Computed values

amorphous multicomponent oxide with In, Ga and Zn cations in a mole ratio of 3:1:1, In atom (bonded to 6 O; 3.67 Å from the defect) (the lower in coupling of 2 such) at an O vacancy with one H 2.7 Å away (charge -1; as H on metal; the missing O was bonded to 2 In and 1 Ga; the metals nearest to the vacant site are In at 1.5 Å, Ga at 1.7 Å, In at 2.9 Å, Zn at 3.2 Å and In at 3.3 Å) by DFT (r2SCAN) (remark: such values missed their lab check, which had only other elements; a learned potential made the glass; metals trap two of the electrons, and in HSE06 such forms are almost never as stable as charge +1; includes a lasting rearrangement of the glass) → C_Q (e²qQ/h) of ¹¹⁵In 156 MHz, quadrupolar asymmetry parameter η_Q 0.43
the reaction RuOF4* → RuOF3* + F* on Ru(0001) precovered with 15.7 Zn per nm², 1.02 nm² cell by rev-vdW-DF2 (remark: this method missed its lab check on clean surfaces' barriers; the barrier may be far too high, as the path may not begin at the reactant's lowest pose) → transition-state energy referenced to the vapour-phase reactant -2.36 eV
amorphous SiO2 with 4.1 OH per nm², band of the symmetric C-H stretch of CH2 bonded to C and N (the higher in wavenumber of 2 such; one mode per cell) at the reacting site before the step (O)2Hf(NEtMe)2* + H2O → (O)2Hf(NEtMe)(OH)* + HNEtMe (earlier: Hf(NEtMe)4 binds at O-H and loses NEtMe as HNEtMe, then the grafted group loses NEtMe as HNEtMe to another O-H), 1.5 nm² cell by DFT (PBEsol) (remark: such values missed their lab check in r2SCAN+rVV10; one small patch, and a learned potential made the glass) → vibrational frequency in the harmonic approximation 2899 cm⁻¹
MgZn₇Se₈ [F4̄3m, cubic], B substitutional on Zn, ordered alloy, 24g site, 4 Se nearest neighbours at a mean 2.46 Å, elemental reservoirs by rev-vdW-DF2 with HSE06 band edges (remark: not checked against measurements) → defect formation energy at mid-gap 2.23 eV, most stable charge state with the Fermi level at midgap 1 e
amorphous multicomponent oxide with In, Ga and Zn cations in a mole ratio of 1:1:4, In atom (bonded to 4 O; 3.25 Å from the defect) at an O vacancy holding one H (charge -1; as H on metal; the missing O was bonded to 1 In, 1 Ga and 2 Zn; nearest metals Ga at 1.9 Å, Zn at 2.1 Å, In at 2.4 Å, Zn at 2.6 Å and In at 3.3 Å) by DFT (r2SCAN) (remark: not checked against measurements; a learned potential made the glass; it may ionize in a larger cell; metals trap two of the electrons, and in HSE06 such forms are almost never as stable as charge +1; without the cell's charged background, about 0.2 eV higher per unit of positive charge; with the core hole its sign may differ) → In 1s BE shift (initial state only) vs. mean In BE of the defect-free film 0.17 eV, initial-state In 1s core-level shift (CLS) from the same atom's binding energy in the pristine structure -0.36 eV
scission of SiH₃N(CH₃)₂* into N(CH₃)₂* and SiH₃* on Si-terminated MoSi₂ (112) in its tetragonal form, precovered with 8.1 Cl atoms per nm², cell cross-section 1.24 nm^2 by optB88-vdW//rev-vdW-DF2 (remark: the same calculation in rev-vdW-DF2 missed its lab check on clean surfaces' barriers; the layer has a lower arrangement that the search missed; the surface itself rearranges; the layer rearranges into a higher form than its reference, and a lower one may exist; may include a further rebuilding of the surface) → transition-state energy referenced to the vapour-phase reactant 2.72 eV
As dangling bond (backed by two Ga and one In) with S in place of the As near the interface of Al2O3 on In0.5Ga0.5As(110), interface 1 (upper (110) face of In₀.₅Ga₀.₅As under Al₂O₃), 0.6 Å into In₀.₅Ga₀.₅As by HISS (remark: one site in one model; one charge is only metastable; the carrier is trapped on other atoms nearby; the same calculation in HSE06 missed its lab check) → energy of the +1/0 transition level relative to the valence-band edge of In₀.₅Ga₀.₅As -0.11 eV
an extra Rh atom in amorphous Al2SiO5, charge -1, Fermi level at mid-gap, mean over cells' lowest sites by PBEsol on r2SCAN geometries (remark: not checked against measurements; a learned potential made the glass) → solution energy with bulk rhodium as the reference state 3.70 eV, insertion energy relative to an isolated Rh atom -2.98 eV